According to r2SCAN, tantalum chromium germanide (Ta2Cr3Ge) in R-3m, rhombohedral has a real relative permittivity (n² − k²) at 633 nm of 2.5 and an imaginary part of the dielectric function at 633 nm of 30.
According to r²SCAN+rVV10, bismuth phosphide (BiP) in C2/m, monoclinic has a R(450 nm) of 50 %, a R(550 nm) of 53 %, a R(633 nm) of 55 % and a R(650 nm) of 55 %.
At the r2SCAN level, ScZnGa2 in P4/mmm shows a resistivity–mean free path product along the worst axis of 13.9 ×10⁻¹⁶ Ω m².
According to r2SCAN, mercury palladium neptunium oxide (Hg2PdNpO6) in C2/m, monoclinic has an electron effective mass of 1.90 mₑ.
At the r2SCAN level, AuGeP2 in I-42d shows a CIELAB lightness L* of 64, a CIELAB a* of 1, a yellowness (b*) of 1 and a CIE 1976 a,b chroma of 1.
According to r2SCAN, Hf4Ni3Pd in Pmm2 has an enthalpy of formation of -0.5 eV atom⁻¹.
According to r2SCAN, Ca3Ga2 in P4/mbm has a G of 21.2 GPa, a Young's modulus E of 52.9 GPa, a negative ratio of transverse to axial strain of 0.25, a mass per unit volume of 3.07 g/cc, a B of 34.5 GPa and a universal anisotropy index A^U of 1.2.
At the r2SCAN level, AgGeF6 in P-1, triclinic shows an enthalpy of formation of -2.1 eV atom⁻¹.
At the r2SCAN level, calcium protactinium hydride (Ca2PaH8) in Immm, orthorhombic shows an enthalpy of formation of -0.6 eV atom⁻¹.
According to r²SCAN+rVV10, intermetallic CaBi5 in Cmmm, orthorhombic has a V/N of 31 Å³/atom.
According to r2SCAN, intermetallic Mg3Cu4Ga4 in Immm, orthorhombic has a shortest Cu–Ga distance of 2.38 Å and a shortest Mg–Cu distance of 2.77 Å.
At the r2SCAN level, intermetallic Ca2MgAu3Zn4 in P-4m2, tetragonal shows a shortest Au–Zn distance of 2.54 Å, a shortest Mg–Zn distance of 2.69 Å and a shortest Ca–Au distance of 3.14 Å.
According to r2SCAN, silver hafnium fluoride (Ag2HfF6) in P21/c, monoclinic has a m*_h,b of 5.8 mₑ and a hole mass 11° off the a-axis of 33 mₑ.
According to r²SCAN+rVV10, intermetallic Ca4Bi3 in I-43d, cubic has a density of states at the Fermi energy of 0.71 per eV per atom.
According to HSE06, cesium lithium indium fluoride (Cs2LiInF6) in Fm-3m, cubic has a computed band gap E_g of 7.7 eV.
According to r²SCAN+rVV10, C4H14N2O7S2Zn in P-1, triclinic has an electron effective mass of 3.30 mₑ.
At the r2SCAN level, intermetallic YMg4Pd2 in P42/mnm, tetragonal shows a R(450 nm) of 58 %, a R(550 nm) of 74 %, a R(633 nm) of 77 % and a R(650 nm) of 77 %.
According to r²SCAN+rVV10, the 237Np Mössbauer spectrum of Na4PaNp3Se8 in R-3m has an isomeric shift of Np referred to NpAl2 of 23 mm/s.
At the r2SCAN level, the 193Ir Mössbauer spectrum of Fe4RuIr5 in P4/mmm shows a ⟨δ⟩ relative to Ir metal of 0.62 mm/s.
At the r2SCAN level, francium tantalum fluoride (Fr2TaF7) in C2/c, monoclinic shows an EFG tensor eigenvalue V_zz for Fr of 14.9 ×10²¹ V/m², an asymmetry parameter of the electric field gradient at Fr of 0.56, an EFG tensor eigenvalue V_zz for Ta of -17.5 ×10²¹ V/m², an asymmetry parameter of the electric field gradient at Ta of 0.84, a Ta NQCC (absolute value) of 1345 MHz and a highest pure quadrupole resonance frequency of tantalum of 266 MHz.
At the r²SCAN+rVV10 level, the 189Os Mössbauer spectrum of thallium silver osmium chloride (TlAgOsCl6) in C2, monoclinic shows an Os IS (vs. 189Ir source) of 1.01 mm/s.
At the r²SCAN+rVV10 level, Sr3SbAs in Pmmn, orthorhombic shows a computed band gap E_g of 1.2 eV.
At the r²SCAN+U level, strontium manganese rhodium oxide (Sr3Mn2RhO9) in P-3m1, trigonal shows a real relative permittivity (n² − k²) at 633 nm of 2.5 and an imaginary part of the dielectric function at 633 nm of 7.3.
At the r2SCAN level, LaBi2O4F in P4/mmm shows a shortest Bi–O distance of 2.23 Å, a shortest La–O distance of 2.48 Å and a shortest Bi–F distance of 3.27 Å.
According to r²SCAN+rVV10, potassium silver zirconium selenide (K2Ag2ZrSe4) in C222, orthorhombic has an average Bader volume per K atom of 23.0 Å³, an average Bader volume per Ag atom of 23.2 Å³, an average Bader volume per Zr atom of 14.8 Å³ and an average Bader volume per Se atom of 36.8 Å³.
According to r²SCAN+rVV10, Ba2TeS in Pmmn has an elastic constant C11 of 67.8 GPa, an elastic constant C12 of 11.8 GPa, an elastic constant C13 of 36.6 GPa, an elastic constant C22 of 86.7 GPa, an elastic constant C23 of 11.8 GPa and an elastic constant C33 of 67.9 GPa.
At the r2SCAN level, YIr2GaB in Cmcm shows an ω_p of 3.61 eV, an RMS Fermi velocity of 4.73 ×10⁵ m/s, a ρ·λ of 19.1 ×10⁻¹⁶ Ω m², a smallest principal plasma frequency of 2.92 eV, a maximum plasma frequency of 4.02 eV and a figure of merit ρλ along the optimal transport axis of 14.8 ×10⁻¹⁶ Ω m².
At the HSE06 level, C18H15BrNO3P in P-1, triclinic shows a computed minimum direct band gap of 4.77 eV and a computed electronic band gap E_g with SOC included of 4.75 eV.
According to r2SCAN, Cs2PbHgO4 in C2 has a shortest Pb–O distance of 2.03 Å, a shortest Hg–O distance of 2.05 Å and a shortest Cs–O distance of 2.99 Å.
At the r2SCAN level, lithium strontium aluminum fluoride (LiSrAlF6) in P-31c, trigonal shows an electron effective mass of 0.59 mₑ.
At the r²SCAN+rVV10 level, KNdSiS4 in P21, monoclinic shows an electron effective mass m_n* (density of states) of 2.0 mₑ, a conduction-band effective DOS at room temperature of 7e+19 cm⁻³, an energy offset of the second conduction band from the first of 0.50 eV, a m_h* of 1.1 mₑ, a hole density-of-states effective mass of 4.6 mₑ and an effective density of states at the valence band edge at room temperature of 2.4e+20 cm⁻³.
At the r²SCAN+rVV10 level, cesium lead cerium telluride (Cs3PbCe3Te8) in R-3m, rhombohedral shows a density of states at the Fermi energy of 0.77 per eV per atom.